HSE06//r²SCAN+rVV10 gives the removal of one surface atom as SiCl2(g) on Si(110) terminated with 1 ML H (one per top Si atom) and loaded with 3.2 HCl/nm² (1.25 nm² cell) (remark: not checked against measurements; a rebuilt layer, which a real surface needn't reach; an upper bound) a removal energy of the most easily removed site found, with surface species providing any ligands of 1.55 eV. HSE06//r²SCAN+rVV10 predicts that the removal of one surface atom as CBr4(g) on 4H-SiC(0001)–H (one H per topmost Si) after Br substitution at 9.2 sites per nm² (0.98 nm² cell) (remark: not checked against measurements; a rebuilt layer, which a real surface needn't reach; an upper bound; on the hexagonally stacked one of this polytype's two terraces) has a removal energy of the most easily removed site found, with surface species providing any ligands of 8.91 eV. HSE06//r²SCAN+rVV10 predicts that the removal of one surface atom as GeCl(g) on (2×1)-reconstructed Ge(100) with one H on every dimer atom after H→Cl exchange of 3.1 per nm² (1.28 nm² cell) (remark: not checked against measurements; an upper bound) has a removal energy of the most easily removed site found, with surface species providing any ligands of 4.83 eV.